Computed values

Crystal	Symmetry	Method	Volume [Å³/atom]
ZnFe5O8	F-43m	r2SCAN+U	10.9
NbPSe3	R-3	r2SCAN meta-GGA	23.3
AcMoO3	R-3c	r2SCAN meta-GGA	13.7
TlTmTe2	R-3m	DFT (PBE)	34.5
CaLuAlO4	Pc	r2SCAN meta-GGA	11.1
KCdP	P-6m2	HSEsol	27.6
ZrGeAs	P4/nmm	DFT (PBE)	19.1
CsPaS3	Pm-3m	r2SCAN+rVV10	29.2
C2H8B6O9	P3_121	r2SCAN+rVV10	11.8
CuHgO2	P2_1/c	r2SCAN+rVV10	12.7
L21 Ru2TiGa	-	DFT (PBE)	14.2
Ni2VSe4	C2/m	r2SCAN meta-GGA	18.0